Calculated properties

[DFT (PBEsol)] diffusion of the Ir vacancy along the Σ5 (310)[001] symmetric tilt grain boundary in CsCl-type IrAl (remark: not checked against measurements): segregation energy referenced to the identical defect in bulk IrAl (negative values favor segregation) = 0.55 eV